formula & symmetry & case & lab value & theory & remark & net moment [μB per atom] \\
\hline
Ta$_2$FeMnO$_8$ & Cm, #8 & - & - & DFT (PBE) & - & 0.68 \\
CuZnF$_4$ & I4/mcm, #140 & - & - & DFT (PBE) & - & 0.17 \\
bcc Fe(001) surface & Im$\bar{3}$m, #229 & 10.1 Å film & - & DFT (PBEsol) & - & 2.50 \\
L12 PtFe$_3$ & Pm$\bar{3}$m, #221 & - & saturation moment per atom = 2.24 μB (Cu3Au type, 0 K, ordered state) & DFT (r2SCAN) & - & 2.36 \\
VFe3N & P4/mmm & - & - & DFT (PBEsol) & doubtful & 0.75 \\
orthorhombic Fe₈SeSTe₆ & #38 & - & - & DFT-LDA & - & 0.88 \\
Mn2NiAu & P4/mmm & (110) surface, 6.3 Å film & - & DFT (PBE) & - & 2.19 \\
WMn2B4 & Immm & - & - & DFT (r2SCAN) & - & 0.59 \\
NiIr$_2$ & - & (0001) slab, about 13 Å thick ({111} on the underlying cubic axes), with Ru for the outermost Ir & - & RPBE & doubtful & 0.00 \\
AgCo(11$\bar{2}$0) surface & P$\bar{6}$m2, #187 & 5.3 Å film & - & DFT (PBEsol) & - & 0.88 \\
FePS$_3$ & C2/m, #12 & ultrathin sheet, 2 layers & - & rev-vdW-DF2 & - & 0.72 \\
Rh & - & (110) slab, about 8 Å thick, with Fe for the outermost Rh & - & DFT-LDA & - & 1.15 \\